HfMoO4 (space group I4_1/amd, no. 141); r2SCAN+D3(BJ)-ATM; magnetization M 0.33 μB/atom
MnSnS4 (space group P2/m, no. 10), two-dimensional (2D) nanosheet, 1 layer; DFT-LDA; magnetization M 0.49 μB/atom
Ti3VCo4 (space group P4/mmm), (110) surface, 6.2 Å film; r2SCAN meta-GGA (remark: doubtful); magnetization M 0.13 μB/atom
MnAuAg (space group I4mm, no. 107), (110) surface plane, 11.8 Å film; DFT (PBEsol); magnetization M 1.38 μB/atom